Calculated properties

* 2H-tungsten diselenide, (Hᵢ–Mo_{W}) defect complex, 2H polytype, at the measured lattice, charge +1, atom: Se with 2 W at 2.52 Å and 1 Mo at 2.53 Å, 2.5 Å from the defect: HSE06 ΔSCF on r2SCAN geometries (remark: such values missed their lab check, which had only other elements) Se 3d XPS chemical shift relative to the defect-free host 0.37 eV
* 4H-silicon carbide in P6₃mc, Se_{C}, 4H polytype, charge 0, on the C site with 4 Si at 1.88 to 1.90 Å, atom: Se with 4 Si at 2.24 to 2.47 Å, part of the defect: r2SCAN ΔSCF (remark: such values missed their lab check, which had only other elements) Se 3d core-level binding energy shift relative to substitutional Se on the C site in charge state +2 -1.32 eV, Se 3d initial-state CLS vs. Se_C (q = +2) -1.30 eV, core-hole screening contribution to the Se 3d binding-energy shift with respect to substitutional Se_C with charge +2 -0.02 eV
* zinc blende ZnSe, (V_{Zn}–Al_{Zn}) defect complex, charge -1, atom: Se with 3 Zn at 2.38 to 2.39 Å, 2.3 Å from the defect: HSE06 ΔSCF on r2SCAN geometries (remark: such values missed their lab check, which had only other elements) Se 3d XPS chemical shift relative to the defect-free host -1.13 eV
* zinc blende gallium arsenide, (Hᵢ–Se_{As}) defect complex, charge 0, atom: Se with 3 Ga at 2.49 Å, part of the defect: HSE06 ΔSCF on r2SCAN geometries (remark: such values missed their lab check, which had only other elements; one k-point can split like atoms by about 0.3 eV) Se 3d core-level binding energy shift relative to substitutional Se on the As site in charge state +1 -0.70 eV
* β-gallium oxide in C2/m, Se_{O}, charge +2, on the O site with 3 Ga at 1.84 to 1.94 Å, atom: Se with 1 O at 1.86 Å and 3 Ga at 2.35 to 2.68 Å, part of the defect: HSE06 ΔSCF on r2SCAN geometries (remark: such values missed their lab check, which had only other elements) Se 3d core-level binding energy shift relative to substitutional Se on the O site in charge state 0 2.74 eV